compound & space group & functional & result \\
\hline
CHf$_{2}$N$_{3}$Zr$_{2}$ & #166 & vdW-DF-cx & E$_{form}$ -1.78 eV/atom \\
C$_{10}$H$_{2}$F$_{4}$O$_{2}$Te & #2 & OFR2 & conduction-band effective mass 1.13 m_0 \\